DFT results

Crystal & System & Theory & Remark & Nearest-neighbour distance from Ni [Å] \\
\hline
an extra Ni atom in silicon-rich hydrogenated amorphous silicon nitride (SiN:H) with 13% H & charge +1, mean over cells' lowest sites & r2SCAN & this method missed its lab check; the glass is a bond-switching model & 1.58 \\